DFT results

Cu₂NiGeO₄ [P2/m] was studied in r2SCAN+U, where its electrons per atom (filled shells, Cu 3d) equals 9.6, its band centre from the valence band top (filled shells, Cu 3d) equals -1.74 eV, its electrons per atom (filled shells, Ni 3d) equals 8.2, its band centre from the valence band top (filled shells, Ni 3d) equals -3.63 eV, its electrons per atom (filled shells, Ge 4s) equals 0.6 and its band centre from the valence band top (filled shells, Ge 4s) equals -9.59 eV.
Sc₃Zn₄Ga₄ [Immm] was studied in r²SCAN, where its electrons per atom (filled shells, Sc 3d) equals 2.0, its band centre from the Fermi level (filled shells, Sc 3d) equals -1.82 eV, its electrons per atom (filled shells, Zn 3d) equals 9.9, its band centre from the Fermi level (filled shells, Zn 3d) equals -7.86 eV, its electrons per atom (filled shells, Ga 4s) equals 1.3 and its band centre from the Fermi level (filled shells, Ga 4s) equals -7.11 eV.
Within r2SCAN+rVV10, C₆H₇NO₃ [P2₁/m] is found to have an electrons per atom (filled shells, N 2p) of 3.3 and a band centre from the valence band top (filled shells, N 2p) of -2.77 eV.
BaSrPt4Sn2 [P-6m2] was studied in r²SCAN, where its electrons per atom (filled shells, Ba 5p) equals 6.0, its band centre from the Fermi level (filled shells, Ba 5p) equals -13.63 eV, its electrons per atom (filled shells, Pt 5d) equals 9.2, its band centre from the Fermi level (filled shells, Pt 5d) equals -3.08 eV, its electrons per atom (filled shells, Sn 5s) equals 1.5 and its band centre from the Fermi level (filled shells, Sn 5s) equals -8.16 eV.
Hf₂CoIrBi₂ [Pm] was studied in r²SCAN, where its electrons per atom (filled shells, Bi 6s) equals 1.6, its band centre from the valence band top (filled shells, Bi 6s) equals -11.77 eV, its electrons per atom (filled shells, Bi 6p) equals 3.5 and its band centre from the valence band top (filled shells, Bi 6p) equals -3.68 eV.
Within r²SCAN, La2AgCuO2S2 [P-4m2] is found to have an electrons per atom (filled shells, Ag 4d) of 9.8, a band centre from the valence band top (filled shells, Ag 4d) of -4.08 eV, an electrons per atom (filled shells, La 5d) of 1.3, a band centre from the valence band top (filled shells, La 5d) of -3.52 eV, an electrons per atom (filled shells, La 4f) of 0.2 and a band centre from the valence band top (filled shells, La 4f) of -2.60 eV.
Within r2SCAN+rVV10, Sr₂Pt₄InBi₃ [P4̄m2] is found to have an electrons per atom (filled shells, Bi 6s) of 1.8, a band centre from the Fermi level (filled shells, Bi 6s) of -11.52 eV, an electrons per atom (filled shells, Bi 6p) of 3.5 and a band centre from the Fermi level (filled shells, Bi 6p) of -3.74 eV.
CePdCd [P6̄2m] was studied in r²SCAN, where its electrons per atom (filled shells, Ce 5d) equals 2.3, its band centre from the Fermi level (filled shells, Ce 5d) equals -2.10 eV, its electrons per atom (filled shells, Ce 4f) equals 1.2, its band centre from the Fermi level (filled shells, Ce 4f) equals -0.31 eV, its electrons per atom (filled shells, Pd 4d) equals 9.3 and its band centre from the Fermi level (filled shells, Pd 4d) equals -3.24 eV.
Within r2SCAN+rVV10, Na2BaSnTe4 [I-42m] is found to have an electrons per atom (filled shells, Ba 5p) of 6.0, a band centre from the valence band top (filled shells, Ba 5p) of -13.43 eV, an electrons per atom (filled shells, Sn 5s) of 1.4, a band centre from the valence band top (filled shells, Sn 5s) of -7.96 eV, an electrons per atom (filled shells, Sn 5p) of 2.3 and an electrons per atom (filled shells, Te 5s) of 1.8.
Within r2SCAN+rVV10, Rb₂TiCl₄F₂ [C2/m] is found to have an electrons per atom (filled shells, Rb 4p) of 6.0, a band centre from the valence band top (filled shells, Rb 4p) of -8.39 eV, an electrons per atom (filled shells, Ti 3d) of 2.0, a band centre from the valence band top (filled shells, Ti 3d) of -3.09 eV, an electrons per atom (filled shells, Cl 3p) of 5.5 and a band centre from the valence band top (filled shells, Cl 3p) of -1.36 eV.
PtZn₅ [Cmmm] was studied in r²SCAN, where its electrons per atom (filled shells, Pt 5d) equals 9.4, its band centre from the Fermi level (filled shells, Pt 5d) equals -3.82 eV, its electrons per atom (filled shells, Zn 3d) equals 10 and its band centre from the Fermi level (filled shells, Zn 3d) equals -7.98 eV.
Within r²SCAN, TlAg₆O₈(NO₃) [Fmm2] is found to have an electrons per atom (filled shells, N 2p) of 1.8, a band centre from the Fermi level (filled shells, N 2p) of -9.56 eV, an electrons per atom (filled shells, O 2p) of 4.8 and a band centre from the Fermi level (filled shells, O 2p) of -4.01 eV.
Within r2SCAN+rVV10, LiTl2ScCl6 [Fm-3m] is found to have an electrons per atom (filled shells, Tl 6s) of 2.0, a band centre from the valence band top (filled shells, Tl 6s) of -2.55 eV, an electrons per atom (filled shells, Tl 6p) of 0.6, an electrons per atom (filled shells, Sc 3d) of 1.5, an electrons per atom (filled shells, Cl 3p) of 5.5 and a band centre from the valence band top (filled shells, Cl 3p) of -1.41 eV.
Mn₁₄FeGa [Cmmm] was studied in r²SCAN, where its electrons per atom (filled shells, Ga 4p) equals 3.1 and its band centre from the Fermi level (filled shells, Ga 4p) equals -3.50 eV.
Within r2SCAN+U, Ca₂NiSbO₆ [P1̄] is found to have an electrons per atom (filled shells, O 2p) of 5.2 and a band centre from the valence band top (filled shells, O 2p) of -2.29 eV.
CaAg₄In₂Ga [R3̄m] was studied in r²SCAN, where its electrons per atom (filled shells, Ga 4s) equals 1.5, its band centre from the Fermi level (filled shells, Ga 4s) equals -6.08 eV, its electrons per atom (filled shells, Ga 4p) equals 2.3 and its band centre from the Fermi level (filled shells, Ga 4p) equals -3.67 eV.